[ωB97M-V//ωB97X-D3(BJ)] gas-phase dissociative ionization e⁻ + SiH3(NHtBu) → SiH3⁺ + NHtBu + 2 e⁻ (remark: not checked against measurements): reaction threshold energy from thermochemistry at 0 K = 12.13 eV
[PBE0-D3(BJ)//ωB97X-D3(BJ)] gas-phase dissociative ionization e⁻ + ZrF4(NMe3) → ZrF3(NMe3)⁺ + F + 2 e⁻ (remark: not checked against measurements): reaction threshold energy from thermochemistry at 0 K = 12.09 eV
[ωB97M-V//ωB97X-D3(BJ)] gas-phase DEA reaction TiOF2 + e⁻ → TiF2⁻ + O (remark: not checked against measurements; unsure, as CCSD(T) disagrees): reaction threshold energy from thermochemistry at 0 K = 5.43 eV
[PBE0-D3(BJ)//ωB97X-D3(BJ)] the gas-phase dissociative ionization e⁻ + AlH(OSiMe3) → AlH + OSiMe3⁺ (rearranged) + 2 e⁻ (remark: not checked against measurements): reaction threshold energy from thermochemistry at 0 K = 10.29 eV
[B2GP-PLYP-D3(BJ)//ωB97X-D3(BJ)] dissociative (e,2e) reaction of gas-phase RhOF leading to neutral RhF and the O⁺ ion (remark: not checked against measurements): reaction threshold energy from thermochemistry at 0 K = 17.98 eV
[PBE0-D3(BJ)//ωB97X-D3(BJ)] ZrOCl⁺ + Cl + 2e⁻ channel in electron ionization of gaseous ZrOCl2 (remark: not checked against measurements): reaction threshold energy from thermochemistry at 0 K = 12.20 eV
[ωB97M-V//ωB97X-D3(BJ)] the gas-phase dissociative ionization e⁻ + TiCl3(OMe) → TiCl3⁺ + OCH3 + 2 e⁻ (remark: not checked against measurements): reaction threshold energy from thermochemistry at 0 K = 12.99 eV
[CCSD(T)//ωB97X-D3(BJ)] gas-phase ion-pair formation e⁻ + BH2(NEtMe) → BH2⁻ + NEtMe⁺ (rearranged) + e⁻ (remark: not checked against measurements; a ground state's spin is unsure): reaction threshold energy from thermochemistry at 0 K = 10.60 eV
[B2GP-PLYP-D3(BJ)//ωB97X-D3(BJ)] dissociative (e,2e) reaction of gas-phase SnCl3(OSiH3) leading to neutral SnCl2(OSiH3) and the Cl⁺ ion (remark: not checked against measurements): reaction threshold energy from thermochemistry at 0 K = 16.43 eV
[ωB97M-V//ωB97X-D3(BJ)] the gas-phase ion-pair formation e⁻ + TaCl5(thf) → TaCl4(thf)⁺ + Cl⁻ + e⁻, thf: tetrahydrofuran (remark: not checked against measurements): reaction threshold energy from thermochemistry at 0 K = 6.56 eV
[PBE0-D3(BJ)//ωB97X-D3(BJ)] the gas-phase dissociative ionization e⁻ + Al(CH2Ph)Cl2 → AlCl2⁺ + CH2Ph + 2 e⁻ (remark: not checked against measurements): reaction threshold energy from thermochemistry at 0 K = 10.80 eV
[PBE0-D3(BJ)//ωB97X-D3(BJ)] gas-phase dissociative electron attachment e⁻ + MoCp(allyl)(CO)2 → MoCp(CO)2 + allyl⁻ (remark: not checked against measurements): reaction threshold energy from thermochemistry at 0 K = 2.95 eV
[ωB97M-V//ωB97X-D3(BJ)] gas-phase dissociative ionization e⁻ + SnH(OMe)3 → Sn(OMe)3 + H⁺ + 2 e⁻ (remark: not checked against measurements): reaction threshold energy from thermochemistry at 0 K = 16.44 eV
[PBE0-D3(BJ)//ωB97X-D3(BJ)] gas-phase dissociative ionization e⁻ + RhCp(CO)(py) → RhCp(CO) + pyridine⁺ + 2 e⁻, py: pyridine (remark: not checked against measurements; a ground state's spin is unsure): reaction threshold energy from thermochemistry at 0 K = 10.46 eV
[B2GP-PLYP-D3(BJ)//ωB97X-D3(BJ)] dissociative (e,2e) reaction of gas-phase WCl5(C2H4) leading to neutral WCl4(C2H4) and the Cl⁺ ion (remark: not checked against measurements; a ground state's spin is unsure): reaction threshold energy from thermochemistry at 0 K = 15.41 eV
[ωB97M-V//ωB97X-D3(BJ)] gas-phase dissociative electron attachment e⁻ + BCl3(SMe2) → BCl2(SMe2)⁻ (as loosely held pieces) + Cl (remark: not checked against measurements): reaction threshold energy from thermochemistry at 0 K = 3.72 eV
[ωB97M-V//ωB97X-D3(BJ)] gas-phase dissociative electron attachment e⁻ + AlMeCl2 → AlCl2 + CH3⁻ (remark: not checked against measurements): reaction threshold energy from thermochemistry at 0 K = 3.61 eV
[B2GP-PLYP-D3(BJ)//ωB97X-D3(BJ)] the gas-phase dissociative electron attachment e⁻ + HiPr-amd → CH3CHNHC(CH3)NCH(CH3)2 + CH3⁻, parent molecule: N,N'-diisopropylacetamidine (remark: not checked against measurements): reaction threshold energy from thermochemistry at 0 K = 3.44 eV
[PBE0-D3(BJ)//ωB97X-D3(BJ)] gas-phase dissociative ionization e⁻ + AlMe2(NHtBu) → AlMe2⁺ + NHtBu + 2 e⁻ (remark: not checked against measurements): reaction threshold energy from thermochemistry at 0 K = 10.35 eV
[PBE0-D3(BJ)//ωB97X-D3(BJ)] SiI3⁺ + I + 2e⁻ channel in electron ionization of gaseous SiI4 (remark: not checked against measurements): reaction threshold energy from thermochemistry at 0 K = 10.07 eV
[CCSD(T)//ωB97X-D3(BJ)] the gas-phase ion-pair formation e⁻ + PtCl2(CO) → PtCl2⁻ + CO⁺ + e⁻ (remark: not checked against measurements): reaction threshold energy from thermochemistry at 0 K = 11.98 eV
[CCSD(T)//ωB97X-D3(BJ)] gas-phase ion-pair formation e⁻ + AlH2(OEt) → AlH2⁻ + OEt⁺ (rearranged) + e⁻ (remark: not checked against measurements): reaction threshold energy from thermochemistry at 0 K = 10.21 eV
[B2GP-PLYP-D3(BJ)//ωB97X-D3(BJ)] gas-phase dissociative ionization e⁻ + AlCl(SMe) → Al(SMe)⁺ + Cl + 2 e⁻ (remark: not checked against measurements): reaction threshold energy from thermochemistry at 0 K = 11.47 eV
[PBE0-D3(BJ)//ωB97X-D3(BJ)] I⁻ production by DEA to gas-phase SiFBr2I with SiFBr2 as the neutral fragment (remark: not checked against measurements): reaction threshold energy from thermochemistry at 0 K = 0.10 eV
[ωB97M-V//ωB97X-D3(BJ)] gas-phase DEA reaction VOBr + e⁻ → VBr⁻ + O (remark: not checked against measurements; unsure, as CCSD(T) disagrees; a ground state's spin is unsure): reaction threshold energy from thermochemistry at 0 K = 5.08 eV
[ωB97M-V//ωB97X-D3(BJ)] dissociative (e,2e) reaction of gas-phase CFClI leading to neutral CFCl and the I⁺ ion (remark: not checked against measurements): reaction threshold energy from thermochemistry at 0 K = 11.42 eV
[r²SCAN-D4//ωB97X-D3(BJ)] gas-phase dissociative ionization e⁻ + Rh(MeCp)(C2H4) → Rh(MeCp) + C2H4⁺ + 2 e⁻ (remark: not checked against measurements): reaction threshold energy from thermochemistry at 0 K = 12.33 eV
[PBE0-D3(BJ)//ωB97X-D3(BJ)] the gas-phase dissociative electron attachment e⁻ + AlMe2(hfac) → AlMe2⁻ + hfac, hfac: hexafluoroacetylacetonato (remark: not checked against measurements): reaction threshold energy from thermochemistry at 0 K = 5.06 eV
[PBE0-D3(BJ)//ωB97X-D3(BJ)] gas-phase dissociative electron attachment e⁻ + Zn(NHMe) → Zn + NHMe⁻ (remark: not checked against measurements): reaction threshold energy from thermochemistry at 0 K = 0.38 eV
[B2GP-PLYP-D3(BJ)//ωB97X-D3(BJ)] electron-induced heterolytic cleavage of gas-phase CuS into the Cu cation and the S anion (remark: not checked against measurements): reaction threshold energy from thermochemistry at 0 K = 8.64 eV
[B2GP-PLYP-D3(BJ)//ωB97X-D3(BJ)] gas-phase dissociative ionization e⁻ + SiH2(SMe) → SiH(SMe) + H⁺ + 2 e⁻ (remark: not checked against measurements): reaction threshold energy from thermochemistry at 0 K = 15.80 eV
[ωB97M-V//ωB97X-D3(BJ)] gas-phase dissociative ionization e⁻ + Ir(iPr-amd)(CO)2 → Ir(iPr-amd)(CO) + CO⁺ + 2 e⁻, iPr-amd: N,N'-diisopropylacetamidinato (remark: not checked against measurements): reaction threshold energy from thermochemistry at 0 K = 16.94 eV